First-principles data

With MACE-MPA-0 (machine-learned potential), we obtain for the gallium aluminum phosphide Ga3Al4P7 (space group R3m) (R3m order with 14% unlike pairs) an energy relative to the R3m order with 43% unlike pairs of -2.911 meV/atom.